Calculated properties

Formula & Space group & Case & Functional & Remark & Mean of the two principal surface stresses (tension positive) [N/m] \\
\hline
Ba$_{2}$MnO$_{6}$Ta & #139 & (001) surface, terminated by a half layer of Ba, with O beneath & r2SCAN+U & - & -0.2 \\
full-Heusler Co$_{2}$SiTi & - & (111) surface, terminated by a half layer of Ti, with Co beneath & r²SCAN & - & 3.1 \\
Ba$_{3}$LaO$_{9}$Pt$_{2}$ & #15 & (110) surface, terminated by BaO (out of BaPtO), with Ba (out of BaPt), O, 2 O, Pt (out of BaPt), Pt (out of BaPtO) and 2 O beneath & r²SCAN & - & 0.9 \\
TlFe2S2 & Cmcm & (150) surface, ending in S over TlFe2 & r²SCAN & - & 0.1 \\
TlTmTe2 & R-3m & (0001) surface, ending in half a plane of Tl over Te & r2SCAN+rVV10 & 4f levels left out & 0.3 \\
Ni$_{4}$ZnZr & #216 & (100) surface, terminated by a half layer of Zn, with 2 Ni beneath & r²SCAN & - & 1.8 \\
zircon-type CrDyO$_{4}$ & - & (101) surface, O-terminated, with CrO and O beneath & r²SCAN & - & 0.5 \\
SrZn$_{5}$ & #191 & (10$\bar{1}$1) surface, terminated by a half layer of Zn, with Zn and SrZn$_{2}$ beneath & r²SCAN & - & 0.4 \\
weberite-type Gd$_{3}$NbO$_{7}$ & #63 & (011) surface, O-terminated, with 2 O beneath & r²SCAN & - & 2.0 \\
Ti4NiPd & P4/mmm & (100) surface, ending in half a plane of Ti2Pd over Ti2Ni & r²SCAN & - & 2.5 \\
BaMnBiF & P4/nmm & (101) surface, ending in Ba over MnF & r2SCAN+rVV10 & - & -0.1 \\
PbTe$_{3}$ & #123 & (110) surface, PbTe$_{3}$-terminated, with PbTe$_{3}$ beneath & r2SCAN+rVV10 & - & 0.4 \\